Computed values

Calculations on a neutral Ni vacancy in Ni7MnO8 (space group Fm-3m) (Ni-rich) with r²SCAN+U yield an E_f of 1.3 eV. Calculations on a neutral B vacancy in LaBN2 (space group R-3c) (B-rich) with r²SCAN+rVV10 yield an E_f of 6.4 eV.